{"compound": "BaLi2HfSe3S", "space_group": "Cm", "method": "HSE06", "theoretical minimum vertical band gap [eV]": 3.442, "harmonic average of the effective mass of holes over crystal directions [m_0]": 0.741}
{"compound": "Li4OBr2", "space_group": "I4/mmm", "method": "PBEsol+D3", "V/N [Å³/atom]": 14}